- rutile GeO2 (space group P42/mnm), W on Ge's site next to a vacancy of Ge, in the lowest form on its migration path: DFT (PBEsol) (remark: not checked against measurements) lowest of the three principal elastic dipole components, charge -2, Fermi level pinned to the VBM (positive = lattice dilation) 5.4 eV, elastic dipole tensor, middle principal component, q = -2, EF at VBM, positive if the defect expands the lattice 16.8 eV, elastic dipole tensor, max. principal value (q = -2, EF at VBM, > 0 for expansion) 16.8 eV
- wurtzite aluminum nitride, defect pair of nitrogen-site oxygen and aluminum-site scandium (O_N–Sc_Al), energetically preferred configuration in each charge state: hybrid DFT (HSE06) (remark: not checked against measurements) lowest principal elastic dipole moment at charge 0 (positive sign: defect expands the lattice) 7.7 eV, P2 (q = 0), elastic dipole tensor eigenvalue with P1 ≤ P2 ≤ P3 (positive for expansion) 10.4 eV, highest principal component of the elastic dipole tensor, P_max (charge state 0, positive for expansion of the host) 12.2 eV
- monoclinic ZrO2 (space group P21/c), Si on Zr's site next to Si on Zr's site, in its lowest form at each charge: DFT (r2SCAN) (remark: not checked against measurements) lowest principal elastic dipole moment at charge 0 (positive sign: defect expands the lattice) -25.1 eV, P2 (q = 0), elastic dipole tensor eigenvalue with P1 ≤ P2 ≤ P3 (positive for expansion) -10.9 eV, highest principal component of the elastic dipole tensor, P_max (charge state 0, positive for expansion of the host) 3.4 eV
- Si₂N₂O (disilicon dinitride oxide) (space group Cmc2₁), zirconium interstitial (Zrᵢ), in the lowest-energy configuration along its migration path: DFT (PBEsol) (remark: the supercell may bias an open shell's anisotropy; not checked against measurements) lowest of the three principal elastic dipole components, charge +2, Fermi level pinned to the VBM (positive = lattice dilation) -7.8 eV, elastic dipole tensor, middle principal component, q = +2, EF at VBM, positive if the defect expands the lattice -2.4 eV, elastic dipole tensor, max. principal value (q = +2, EF at VBM, > 0 for expansion) 3.8 eV
- wurtzite gallium(III) nitride (space group P6₃mc), defect pair of gallium-site lithium and gallium-site tin (Li_Ga–Sn_Ga), energetically preferred configuration in each charge state: DD-r²SCAN (remark: the spin is unsure; not checked against measurements) lowest of the three principal elastic dipole components, charge +1, Fermi level pinned to the VBM (positive = lattice dilation) 9.5 eV, elastic dipole tensor, middle principal component, q = +1, EF at VBM, positive if the defect expands the lattice 12.9 eV, elastic dipole tensor, max. principal value (q = +1, EF at VBM, > 0 for expansion) 14.3 eV
- diamond cubic Si (space group Fd-3m), S on Si's site next to Se on Si's site, in its lowest form at each charge: DFT (r2SCAN) lowest of the three principal elastic dipole components, charge +2, Fermi level pinned to the VBM (positive = lattice dilation) -1.9 eV, elastic dipole tensor, middle principal component, q = +2, EF at VBM, positive if the defect expands the lattice -1.9 eV, elastic dipole tensor, max. principal value (q = +2, EF at VBM, > 0 for expansion) 15.8 eV
- 4H-silicon carbide, defect pair of silicon-site aluminum and carbon-site oxygen (Al_Si–O_C), energetically preferred configuration in each charge state: hybrid DFT (HSE06) (remark: not checked against measurements) lowest of the three principal elastic dipole components, charge -1, Fermi level pinned to the VBM (positive = lattice dilation) -0.2 eV, elastic dipole tensor, middle principal component, q = -1, EF at VBM, positive if the defect expands the lattice 5.2 eV, elastic dipole tensor, max. principal value (q = -1, EF at VBM, > 0 for expansion) 19.5 eV
- zinc-blende InP (space group F-43m), Si on In's site next to a vacancy of P, in its lowest form at each charge: DD-r²SCAN (remark: the pair may not be bound) lowest of the three principal elastic dipole components, charge +2, Fermi level pinned to the VBM (positive = lattice dilation) -2.9 eV, elastic dipole tensor, middle principal component, q = +2, EF at VBM, positive if the defect expands the lattice -2.9 eV, elastic dipole tensor, max. principal value (q = +2, EF at VBM, > 0 for expansion) 1.3 eV
- rutile SnO2 (space group P42/mnm), Al on Sn's site next to Al on Sn's site, in its lowest form at each charge: DFT (r2SCAN) (remark: the supercell may bias an open shell's anisotropy; not checked against measurements) lowest of the three principal elastic dipole components, charge -1, Fermi level pinned to the VBM (positive = lattice dilation) -27.1 eV, elastic dipole tensor, middle principal component, q = -1, EF at VBM, positive if the defect expands the lattice -20.4 eV, elastic dipole tensor, max. principal value (q = -1, EF at VBM, > 0 for expansion) -14.6 eV
- CuAu-I ordered In₀.₅Ga₀.₅As, gallium-site niobium (Nb_Ga), ordered alloy, lowest-energy configuration for each charge state: hybrid DFT (HSE06) (remark: not checked against measurements) lowest of the three principal elastic dipole components, charge +1, Fermi level pinned to the VBM (positive = lattice dilation) 0.4 eV, elastic dipole tensor, middle principal component, q = +1, EF at VBM, positive if the defect expands the lattice 4.5 eV, elastic dipole tensor, max. principal value (q = +1, EF at VBM, > 0 for expansion) 4.5 eV
- monoclinic HfO2 (space group P21/c), In on Hf's site next to Nb on Hf's site, in its lowest form at each charge: DD-r²SCAN (remark: the supercell may bias an open shell's anisotropy; not checked against measurements) lowest of the three principal elastic dipole components, charge -1, Fermi level pinned to the VBM (positive = lattice dilation) 0.2 eV, elastic dipole tensor, middle principal component, q = -1, EF at VBM, positive if the defect expands the lattice 2.9 eV, elastic dipole tensor, max. principal value (q = -1, EF at VBM, > 0 for expansion) 5.6 eV
- β-gallia, gallium-site iridium (Ir_Ga), energetically preferred configuration in each charge state: hybrid DFT (HSE06) (remark: the supercell may bias an open shell's anisotropy; not checked against measurements) lowest of the three principal elastic dipole components, charge +2, Fermi level pinned to the VBM (positive = lattice dilation) 1.4 eV, elastic dipole tensor, middle principal component, q = +2, EF at VBM, positive if the defect expands the lattice 4.3 eV, elastic dipole tensor, max. principal value (q = +2, EF at VBM, > 0 for expansion) 5.9 eV
- sphalerite (zinc(II) sulfide), defect pair of the sulfur vacancy and the zinc vacancy (V_S–V_Zn), energetically preferred configuration in each charge state: DD-r²SCAN (remark: not checked against measurements) lowest principal elastic dipole moment at charge 0 (positive sign: defect expands the lattice) 0.4 eV, P2 (q = 0), elastic dipole tensor eigenvalue with P1 ≤ P2 ≤ P3 (positive for expansion) 2.8 eV, highest principal component of the elastic dipole tensor, P_max (charge state 0, positive for expansion of the host) 2.8 eV
- θ-Al2O3 (space group C2/m), Hf on Al's site next to Mg on Al's site, in its lowest form at each charge: HSEsol (remark: not checked against measurements) lowest principal elastic dipole moment at charge 0 (positive sign: defect expands the lattice) 17.7 eV, P2 (q = 0), elastic dipole tensor eigenvalue with P1 ≤ P2 ≤ P3 (positive for expansion) 20.7 eV, highest principal component of the elastic dipole tensor, P_max (charge state 0, positive for expansion of the host) 21.9 eV
- alpha-quartz silicon dioxide, defect pair of silicon-site magnesium and silicon-site phosphorus (Mg_Si–P_Si), energetically preferred configuration in each charge state: hybrid DFT (HSE06) (remark: not checked against measurements) lowest of the three principal elastic dipole components, charge -1, Fermi level pinned to the VBM (positive = lattice dilation) -2.7 eV, elastic dipole tensor, middle principal component, q = -1, EF at VBM, positive if the defect expands the lattice 0.3 eV, elastic dipole tensor, max. principal value (q = -1, EF at VBM, > 0 for expansion) 8.0 eV
- wurtzite zinc(II) oxide, defect pair of zinc-site copper and zinc-site silicon (Cu_Zn–Si_Zn), energetically preferred configuration in each charge state: hybrid DFT (HSE06) (remark: not checked against measurements) lowest of the three principal elastic dipole components, charge +1, Fermi level pinned to the VBM (positive = lattice dilation) -1.1 eV, elastic dipole tensor, middle principal component, q = +1, EF at VBM, positive if the defect expands the lattice 0.2 eV, elastic dipole tensor, max. principal value (q = +1, EF at VBM, > 0 for expansion) 2.6 eV
- zinc-blende AlAs (space group F-43m), N on As's site next to a vacancy of As, in the lowest form on its migration path: DFT (PBEsol) (remark: not checked against measurements) lowest of the three principal elastic dipole components, charge -1, Fermi level pinned to the VBM (positive = lattice dilation) -32.1 eV, elastic dipole tensor, middle principal component, q = -1, EF at VBM, positive if the defect expands the lattice -30.2 eV, elastic dipole tensor, max. principal value (q = -1, EF at VBM, > 0 for expansion) -18.6 eV
- bixbyite scandium(III) oxide, defect pair of oxygen-site nitrogen and oxygen-site nitrogen (N_O–N_O), energetically preferred configuration in each charge state: DD-r²SCAN (remark: the supercell may bias an open shell's anisotropy; not checked against measurements) lowest of the three principal elastic dipole components, charge +2, Fermi level pinned to the VBM (positive = lattice dilation) 1.1 eV, elastic dipole tensor, middle principal component, q = +2, EF at VBM, positive if the defect expands the lattice 8.4 eV, elastic dipole tensor, max. principal value (q = +2, EF at VBM, > 0 for expansion) 13.5 eV
- rhombohedral lanthanum aluminum oxide (space group R3̄c), aluminum-site nickel (Ni_Al), energetically preferred configuration in each charge state: hybrid DFT (HSE06) (remark: rough, as the host's stress is far from linear; the supercell may bias an open shell's anisotropy; not checked against measurements) lowest principal elastic dipole moment at charge 0 (positive sign: defect expands the lattice) 0.6 eV, P2 (q = 0), elastic dipole tensor eigenvalue with P1 ≤ P2 ≤ P3 (positive for expansion) 2.2 eV, highest principal component of the elastic dipole tensor, P_max (charge state 0, positive for expansion of the host) 5.5 eV
- bixbyite In2O3 (space group Ia-3), C on O's site next to Ti on In's site, in its lowest form at each charge: hybrid DFT (HSE06) (remark: not checked against measurements) lowest of the three principal elastic dipole components, charge +1, Fermi level pinned to the VBM (positive = lattice dilation) -7.1 eV, elastic dipole tensor, middle principal component, q = +1, EF at VBM, positive if the defect expands the lattice -2.6 eV, elastic dipole tensor, max. principal value (q = +1, EF at VBM, > 0 for expansion) 0.7 eV
- HfSiO₄ (hafnium orthosilicate) (space group I4₁/amd), defect pair of hafnium-site lanthanum and hafnium-site titanium (La_Hf–Ti_Hf), energetically preferred configuration in each charge state: hybrid DFT (HSE06) (remark: the supercell may bias an open shell's anisotropy; not checked against measurements) lowest principal elastic dipole moment at charge 0 (positive sign: defect expands the lattice) 13.0 eV, P2 (q = 0), elastic dipole tensor eigenvalue with P1 ≤ P2 ≤ P3 (positive for expansion) 18.0 eV, highest principal component of the elastic dipole tensor, P_max (charge state 0, positive for expansion of the host) 21.0 eV
- A-lanthanum(III) oxide, defect pair of lanthanum-site hafnium and lanthanum-site yttrium (Hf_La–Y_La), energetically preferred configuration in each charge state: DFT (r2SCAN) (remark: not checked against measurements) lowest of the three principal elastic dipole components, charge +1, Fermi level pinned to the VBM (positive = lattice dilation) -14.8 eV, elastic dipole tensor, middle principal component, q = +1, EF at VBM, positive if the defect expands the lattice -13.3 eV, elastic dipole tensor, max. principal value (q = +1, EF at VBM, > 0 for expansion) -3.1 eV
- zinc-blende GaAs (space group F-43m), Ir on Ga's site, in its lowest form at each charge: DFT (r2SCAN) lowest of the three principal elastic dipole components, charge +1, Fermi level pinned to the VBM (positive = lattice dilation) -2.8 eV, elastic dipole tensor, middle principal component, q = +1, EF at VBM, positive if the defect expands the lattice -2.4 eV, elastic dipole tensor, max. principal value (q = +1, EF at VBM, > 0 for expansion) 3.4 eV
- ordered Hf₀.₅Zr₀.₅O₂ (space group Pc), defect pair of oxygen-site fluorine and hafnium-site titanium (F_O–Ti_Hf), ordered alloy, lowest-energy configuration for each charge state: DFT (r2SCAN) (remark: the supercell may bias an open shell's anisotropy; not checked against measurements) lowest principal elastic dipole moment at charge 0 (positive sign: defect expands the lattice) -4.1 eV, P2 (q = 0), elastic dipole tensor eigenvalue with P1 ≤ P2 ≤ P3 (positive for expansion) -1.2 eV, highest principal component of the elastic dipole tensor, P_max (charge state 0, positive for expansion of the host) 0.3 eV